First-principles data

Experiment gives ZnO (P63mc) a band gap of 3.44 eV (0 K). PBEsol gives wurtzite zinc oxide (No. 186) a calculated smallest direct gap of 0.681 eV.

GW (G0W0 from PBE) predicts that Hf<sub>3</sub>SSe<sub>5</sub> (No. 156) has a calculated smallest direct gap of 2.035 eV.